Calculated properties

Crystal  System  Functional  Remark  Result
otherwise H-covered Si(001)-(2×1) with SB steps (rebonded)  reaction SiH2Cl2(g) → SiHCl2* + H* (dissociative adsorption) at the two atoms of the upper terrace's last dimer (bare Si and bare Si), 4.73 nm² cell  transition-state theory on r2SCAN+rVV10  this method missed its lab check on barriers  log rate (base 10, s⁻¹ per free site) with the gas at 1 Torr as the initial state, at 400 °C 1.6; log rate (base 10, s⁻¹ per free site) with the gas at 1 Torr as the initial state, at 600 °C 1.6; log rate (base 10, s⁻¹ per free site) with the gas at 1 Torr as the initial state, at 800 °C 1.6; log rate (base 10, s⁻¹ per free site) with the gas at 1 Torr as the initial state, at 1000 °C 1.6; log₁₀ of the first-order rate constant for reaction from the adsorbed state, in s⁻¹, at 400 °C 10.0; log₁₀ of the first-order rate constant for reaction from the adsorbed state, in s⁻¹, at 600 °C 10.3
α-cristobalite SiO2(101) with single silanols (one OH per surface Si) at 4.9 per nm²  reaction O-Si(SiCl3)Cl2* + H → O-Si(SiCl3)Cl* + HCl (ligand's removal by a hydrogen atom; following O-H* + Si2Cl6 → O-Si(SiCl3)Cl2* + HCl; the grafted Si is bonded to one O of the surface; SiCl3 = trichlorosilyl), 1.63 nm² cell  transition-state theory on ωB97M-V//r2SCAN+rVV10 with a CCSD(T) cluster correction  not checked against measurements  log rate (base 10, s⁻¹ per free site) with the gas at 1 Torr as the initial state, at 100 °C -6.4; log rate (base 10, s⁻¹ per free site) with the gas at 1 Torr as the initial state, at 200 °C -3.9; log rate (base 10, s⁻¹ per free site) with the gas at 1 Torr as the initial state, at 300 °C -2.3; log rate (base 10, s⁻¹ per free site) with the gas at 1 Torr as the initial state, at 400 °C -1.1